Formula & Space group & Theory & Remark & Electron effective mass [electron masses] \\
\hline
Ti$_{2}$N$_{2}$O & Cmc2$_{1}$, #36 & LDA+U & doubtful: the k-points may have missed a band edge, or a crossing of bands & 0.88 \\